Calculated properties

| Compound | Symmetry | System | Theory | Remark | Result |
|---|---|---|---|---|---|
| indium phosphide | F-43m, no. 216 | ordered alloy with Si substituting for 1 of 8 In atoms, neutral In7SiP8 supercell, space group F-43m, (111)[11-2] shear, all other stress components relaxed | r²SCAN | not checked against measurements; earlier instabilities weren't tested | theoretical strength in shear τ_th (first local maximum of the Cauchy stress) 3.63 GPa; engineering shear strain at peak shear stress 37.1 %; ideal shear strength change (τ_alloy − τ_host)/τ_host -23.6 % |
| hafnium | P6_3/mmc, no. 194 | sheared along [-12-10] on (10-10), cell otherwise free to relax | r²SCAN | this method missed its lab check | theoretical strength in shear τ_th (first local maximum of the Cauchy stress) 5.11 GPa; theoretical shear strength normalised by the shear modulus 0.082 |